When *SiBr$_{2}$ → *SiBr + *Br on NbSi$_{2}$(10$\bar{1}$2) (Si-terminated) is calculated with rev-vdW-DF2, the transition-state Si–Br bond length for the bond being broken is 2.57 Å, the rigid-slab imaginary frequency at the first-order saddle point, given as a positive number is 37 cm⁻¹, the net QTAIM charge on the adsorbate in the transition state is -0.40 e and the ZPE correction to E$_{a}$,fwd is -0.01 eV. When *SiH$_{3}$Br → *SiH$_{3}$ + *Br on Mo$_{3}$Si(110) (Si-terminated) is calculated with rev-vdW-DF2 (remark: it probably has a faster way to split), the transition-state Si–Br bond length for the bond being broken is 2.80 Å, the rigid-slab imaginary frequency at the first-order saddle point, given as a positive number is 51 cm⁻¹, the net QTAIM charge on the adsorbate in the transition state is -0.67 e and the ZPE correction to E$_{a}$,fwd is -0.02 eV. We ran rev-vdW-DF2 on *SiBrCl$_{2}$ → *SiCl$_{2}$ + *Br on TaSi$_{2}$(10$\bar{1}$2) (Si-terminated) and found that its transition-state Si–Br bond length for the bond being broken is 3.15 Å, its rigid-slab imaginary frequency at the first-order saddle point, given as a positive number is 54 cm⁻¹, its net QTAIM charge on the adsorbate in the transition state is -0.65 e and its ZPE correction to E$_{a}$,fwd is -0.01 eV.